{"compound": "hexagonal Ag3In", "space_group": "P-6m2", "method": "PET-OMAD-S (machine-learned potential)", "bulk modulus [GPa]": 89}
{"compound": "monoclinic Co2AgCu3", "space_group": "Pm", "method": "MACE-MPA-0 (machine-learned potential)", "bulk modulus [GPa]": 135}
{"compound": "HfMoN2", "space_group": "P-3m1", "method": "PET-OMat-S (machine-learned potential)", "bulk modulus [GPa]": 274}
{"compound": "trigonal InGa2Sb3", "space_group": "P3m1", "method": "PET-MAD-S 1.6+D3(BJ) (machine-learned potential)", "bulk modulus [GPa]": 48}